amorphous HfF4, ligand transfer F* + AlCl(CH3)2 → Cl* + AlF(CH3)2, which hands Cl to a top Hf atom (originally bonded to 6 F), 1.39 nm² cell by rev-vdW-DF2//r²SCAN+rVV10 (remark: r2SCAN+rVV10 missed its lab check on barriers; a barrierless path may exist; a ligand has nearly transferred in the adsorbed state; a lower path may exist; much of the barrier may be the way back from a partly reacted state; one site of one small amorphous model) → activation barrier (from the adsorbed state) 0.90 eV, overall barrier (largest rise from any state to a later one, desorption included) 1.52 eV
β-Si3N4(0001) with 6.0 Cl and 6.0 NH per nm², etch step (*N)2(*NH)SiCl + HF(g) + HF(g) → (*N)2(*NH)SiF + HCl(g) + HF(g) (HF replacing Cl, with a second HF as the proton's relay), 1.50 nm² cell by r²SCAN+rVV10 (remark: this method missed its lab check on barriers) → activation barrier (from the adsorbed state) 1.56 eV, transition-state energy (relative to the separated reactants) 0.95 eV, reverse barrier (from the adsorbed products) 2.08 eV
Si(111) covered by 1 ML H (one per top Si atom), etch step (*Si)2SiF2 + HCl(g) → (*Si)SiClF2 + *SiH (HCl breaking the Si-Si back bond; once the site has reacted with 1 HF), surface unit cell of 1.15 nm² by r²SCAN+rVV10 (remark: this method missed its lab check on barriers) → activation barrier (from the adsorbed state) 1.39 eV, transition-state energy (relative to the separated reactants) 1.18 eV, reverse barrier 1.86 eV
α-cristobalite SiO2(101) with 4.9 single silanols per nm², reaction O-SiH3* + NH3 → O-SiH2(NH2)* + H2 (co-reactant's ligand exchange; following O-H* + SiH3(NiPr2) → O-SiH3* + HNiPr2; the grafted Si is bonded to one O of the surface), 1.63 nm² cell by ωB97M-V//r²SCAN+rVV10 with a CCSD(T) cluster correction (remark: r2SCAN+rVV10 missed its lab check on barriers; a higher saddle may lie on the way) → activation barrier (from the adsorbed state) 1.52 eV, transition-state energy (relative to the separated reactants) 0.87 eV, reverse barrier (from the adsorbed products) 1.80 eV
non-crystalline Al2O3 with 7.2 surface OH groups per square nanometer, reaction C10H23OSi* + H* → C10H24OSi at a full inhibitor layer of (dimethylamino)dimethyl(octyl)silane (bound by SiMe2(nOct)(NMe2) + H* → SiC10H23* + C2H7N; 2.7 per nm²), 1.11 nm² surface unit cell by r²SCAN+rVV10 (remark: this method missed its lab check on layers' densities and losses; crowded by its periodic images; one patch of a glass that a learned potential made; the slab has a lower form) → activation barrier 0.39 eV
chlorine-passivated silicon (001) surface with 2×1 periodicity, reaction SiH4(g) + Cl* → H* + SiH3Cl(g) (exchange with a surface group; the two bonds swap partners) at a surface Ge atom next to Si, surface cell area 2.36 nm² by ωB97M-V//r²SCAN+rVV10 with a CCSD(T) cluster correction (remark: not checked against measurements; other bonds change too) → activation barrier (from the adsorbed state) 1.47 eV, transition-state energy (relative to the separated reactants) 1.31 eV, reverse barrier (from the adsorbed products) 1.62 eV
clean TiN (100) facet, reaction W(CO)6 → W(CO)5* + CO* at a full inhibitor layer of butanethiol (bound by BuSH → C4H9S* + ½ H2; 5.6 per nm²), less one molecule per cell,, 1.78 nm² surface unit cell by r²SCAN+rVV10 (remark: not checked against measurements; a structure isn't fully relaxed; an unconfirmed saddle; the reference layer relaxed to a lower form) → activation barrier (from the adsorbed state) 2.86 eV
LaF3(0001) slab, ligand transfer F* + SiHCl(CH3)2 → Cl* + SiHF(CH3)2, which hands Cl to a top La atom (originally bonded to 9 F), surface unit cell of 1.33 nm² by rev-vdW-DF2//r²SCAN+rVV10 (remark: r2SCAN+rVV10 missed its lab check on barriers) → activation barrier (from the adsorbed state) 0.61 eV, transition-state energy (relative to the separated reactants) 0.13 eV, reverse barrier (from the adsorbed products) 0.21 eV
clean Ru(0001), reaction Hf(NEtMe)4 → C12H31HfN4* + H* (by C-H scission; Hf(NEtMe)4 = tetrakis(ethylmethylamido)hafnium), 1.01 nm² surface unit cell by r²SCAN+rVV10 (remark: this method missed its lab check on barriers; crowded by its periodic images) → activation barrier (from the adsorbed state) 0.40 eV, transition-state energy (relative to the separated reactants) -3.46 eV
amorphous TiO2, reaction Ti-O + H2 → Ti-H + H-O of one molecule with one Ti-O bond, at one 2.22 Å bond picked as typical, with the attacked Ti bonded to 6 O, and the leaving O to 4 Ti at angles of 101°, 109° and 141° to the bond by r²SCAN on r²SCAN+rVV10 geometries (remark: barely checked against measurements; a learned potential made the glass; other bonds change too; probably about 0.2 eV too low, to judge by coupled cluster on molecules; the search is unsure in glasses with a metal; reducing the cations instead may be far more favourable) → activation barrier (from the molecule's lowest state beside the bond) 1.80 eV
clean (-111) facet of m-HfO2, etch step PF3(g) → F (on 1 Hf) + PF2 (on 2 Hf and 1 O) (PF3 breaking its P-F bond), surface unit cell of 1.31 nm² by ωB97M-V//r²SCAN+rVV10 (remark: not checked against measurements; the path starts from an adduct; the saddle covers only a later part of the step) → activation barrier (from the adsorbed state) 0.05 eV, transition-state energy (relative to the separated reactants) -1.39 eV, overall barrier (largest rise from any state to a later one) 0.05 eV
fluorinated monoclinic ZrO2(-111), with 18.0 F per nm², etch step HBr(g) → Br (on 1 Zr) + H (on 1 O) (HBr splitting its H-Br bond, starting over Zr and O), 1.33 nm² supercell by RPBE//r²SCAN+rVV10 (remark: not checked against measurements; a lower path may exist; a surface atom is also pulled from its site; the surface is metastable, as it has a lower form) → activation barrier (from the adsorbed state) 1.26 eV, transition-state energy (relative to the separated reactants) 1.51 eV, reverse barrier 0.78 eV, overall barrier (largest rise from any state to a later one) 1.51 eV
amorphous MoO3 with 4.1 OH/nm² (model of the native oxide on Mo), reaction O-H* + Ru(EtCp)2 → O-Ru(EtCp)* + EtCpH (Ru(EtCp)2 = bis(ethylcyclopentadienyl)ruthenium), 1.46 nm² surface unit cell by HSE06-D3(BJ)//r²SCAN+rVV10 (remark: r2SCAN+rVV10 missed its lab check on barriers; an electron probably moves on adsorption; its electronic state is in doubt; one patch of a glass that a learned potential made; the adsorbed molecule is an ion) → activation barrier (from the adsorbed state) 1.47 eV
clean W(110), reaction LaCp3 → C15H14La* + H* (by C-H scission; LaCp3 = tris(cyclopentadienyl)lanthanum), 1.13 nm² surface unit cell by optB88-vdW//r²SCAN+rVV10 (remark: r2SCAN+rVV10 missed its lab check on barriers; crowded by its periodic images; the adsorbed molecule has a nearly broken bond) → activation barrier (from the adsorbed state) 0.22 eV
clean Si(001)-(2×1) with one Sn substituted at the closest like top-layer site that is not bonded to the reaction site, reaction SiH4(g) → SiH3* + H* (dissociative adsorption) at the two atoms of one dimer (bare Si and bare Si), surface cell area 2.36 nm² by RPBE//r²SCAN+rVV10 (remark: r2SCAN+rVV10 missed its lab check on barriers) → activation barrier (from the adsorbed state) 0.29 eV, transition-state energy (relative to the separated reactants) 0.35 eV, reverse barrier 1.98 eV, overall barrier (largest rise from any state to a later one) 0.35 eV
otherwise H-covered Ge(001)-2×1, reaction Si2H6(g) → Si2H5* + H* (dissociative adsorption) at the two atoms of one dimer (bare Ge and bare Ge), 2.56 nm² cell by RPBE//r²SCAN+rVV10 (remark: r2SCAN+rVV10 missed its lab check on barriers) → activation barrier (from the adsorbed state) 0.40 eV, transition-state energy (relative to the separated reactants) 0.67 eV, reverse barrier 1.57 eV, overall barrier (largest rise from any state to a later one) 0.67 eV
non-crystalline Ta2O5 with 4.7 surface OH groups per square nanometer, reaction O-[C3H9Si]* + Ru(EtCp)2 → O-Ru(EtCp)* + [C3H9Si]EtCp (Ru(EtCp)2 = bis(ethylcyclopentadienyl)ruthenium) at a full inhibitor layer of (dimethylamino)trimethylsilane (bound by SiMe3(NMe2) + H* → SiC3H9* + C2H7N; 3.9 per nm²), less one molecule per cell,, 1.27 nm² surface unit cell by ωB97M-V//r²SCAN+rVV10 (remark: not checked against measurements; a higher saddle may lie on the way; crowded by its periodic images; from a constrained structure, not a true saddle; one patch of a glass that a learned potential made; the slab has a lower form) → activation barrier (from the adsorbed state) 3.10 eV
4H-polytype SiC, (000-1) surface with bilayer steps, remaining dangling bonds terminated by H, reaction SiCl3CH3(g) → SiCl2CH3* + Cl* (dissociative adsorption; SiCl2CH3 goes to the C atom and Cl to the Si atom) at an atom of a step's edge and the lower terrace's nearest (bare Si and bare C), surface cell area 2.62 nm² by HSE06-D3(BJ)//r²SCAN+rVV10 (remark: r2SCAN+rVV10 missed its lab check on barriers) → activation barrier (from the adsorbed state) 0.38 eV, transition-state energy (relative to the separated reactants) -0.41 eV, reverse barrier 1.15 eV, overall barrier (largest rise from any state to a later one) 0.38 eV
Pt(111) with a terrace F density of 0.9 per nm², etch step *PtF3 + *F → PtF4(g) (the Pt is an adatom, and takes F from the terrace), surface unit cell of 1.07 nm² by RPBE//r²SCAN+rVV10 (remark: not checked against measurements; its electronic state is in doubt) → activation barrier 0.70 eV, reverse barrier (from the adsorbed products) 0.70 eV
hydroxylated bixbyite In2O3(111), with 3.4 bridging OH per nm², reaction O-H* + Ti(OiPr)4 → O-Ti(OiPr)3* + iPrOH (first ligand exchange), 1.78 nm² cell by r²SCAN+rVV10 (remark: this method missed its lab check on barriers) → activation barrier (from the adsorbed state) 0.42 eV, transition-state energy (relative to the separated reactants) -1.95 eV, reverse barrier (from the adsorbed products) 0.98 eV, overall barrier (largest rise from any state to a later one, desorption included) 1.50 eV
amorphous TiSi2O6, reaction Ti-O + H2O → Ti-OH + H-O of one molecule with one Ti-O bond, at one 1.79 Å bond picked as typical, with the attacked Ti bonded to 4 O, and the leaving O to 1 Si and 1 Ti at an angle of 165° to the bond by rev-vdW-DF2 on r²SCAN+rVV10 geometries (remark: barely checked against measurements; a learned potential made the glass; other bonds change too; probably about 0.2 eV too low, to judge by coupled cluster on molecules; the search is unsure in glasses with a metal; the attacked bond doesn't fully break) → activation barrier (from the molecule's lowest state beside the bond) 1.25 eV
bare GaSb(110), reaction N (adatom) + Sb (top layer) → N (top layer) + Sb (adatom) (an adatom's exchange into the top layer), surface cell area 1.58 nm² by r²SCAN+rVV10 (remark: not checked against measurements; other bonds change too) → activation barrier 0.55 eV, reverse barrier 0.25 eV
(100) surface of β-ZrF4 with one ZrF4 unit added, ligand transfer F* + Hhfac → hfac* + HF, which hands hfac to the added Zr atom (originally bonded to 6 F), surface unit cell of 1.54 nm² by rev-vdW-DF2//r²SCAN+rVV10 (remark: r2SCAN+rVV10 missed its lab check on barriers; a lower path may exist; the saddle may be that of another motion) → activation barrier (from the adsorbed state) 1.04 eV, transition-state energy (relative to the separated reactants) 0.14 eV, reverse barrier (from the adsorbed products) 0.04 eV
clean silicon (001) 2×1 surface under an equibiaxial in-plane strain of −1.5%, reaction Te (adatom) + Si (top layer) → Te (top layer) + Si (adatom) (an adatom's exchange into the top layer), surface cell area 2.29 nm² by rev-vdW-DF2//r²SCAN+rVV10 (remark: not checked against measurements) → activation barrier 1.64 eV, reverse barrier 1.04 eV
bare Au(111), etch step CHF3(g) → CHF2 (on 1 Au) + F (on 2 Au) (CHF3 breaking its C-F bond), 1.16 nm² cell by rev-vdW-DF2//r²SCAN+rVV10 (remark: not checked against measurements; a structure isn't fully relaxed) → activation barrier (from the adsorbed state) 2.54 eV, transition-state energy (relative to the separated reactants) 2.40 eV, reverse barrier 0.95 eV, overall barrier (largest rise from any state to a later one) 2.54 eV
amorphous InGaZnO4 with no adsorbates or capping groups, etch step Br2(g) → Br (on 1 In and 1 Zn) + Br (on 1 O) (Br2 breaking its Br-Br bond), 1.16 nm² supercell by rev-vdW-DF2//r²SCAN+rVV10 (remark: not checked against measurements; a lower path may exist; one patch of a glass that a learned potential made) → activation barrier (from an intermediate) 0.33 eV, transition-state energy (relative to the separated reactants) -0.86 eV, reverse barrier (from an intermediate) 0.02 eV, overall barrier (largest rise from any state to a later one) 0.46 eV
CuCl2(001) slab, ligand transfer Cl* + Al(CH3)3 → CH3* + AlCl(CH3)2, which hands CH3 to a top Cu atom (originally bonded to 4 Cl), surface unit cell of 1.67 nm² by r²SCAN+rVV10 (remark: this method missed its lab check on barriers; a higher saddle may lie on the way; a lower magnetic state may exist; a lower path may exist; a spin crossing wasn't calculated; its electronic state is in doubt) → activation barrier (from the adsorbed state) 0.96 eV, transition-state energy (relative to the separated reactants) 0.47 eV, reverse barrier (from the adsorbed products) 0.94 eV, overall barrier (largest rise from any state to a later one, desorption included) 0.96 eV
amorphous Si2N2O (1.7 NH2/nm², 3.4 OH/nm², 3.4 NH/nm²), reaction O-H* + PH3 → O-PH2* + H2, 1.18 nm² surface unit cell by ωB97M-V//r²SCAN+rVV10 (remark: r2SCAN+rVV10 missed its lab check on barriers; its edge-sharing tetrahedra may be unusually reactive; one patch of a glass that a learned potential made; the slab has a lower form) → activation barrier (from the adsorbed state) 2.87 eV, transition-state energy (relative to the separated reactants) 2.50 eV